CaAl2Si2 (P6_3/mmc) / DFT-PBEsol / ΔH_f: -0.28 eV/atom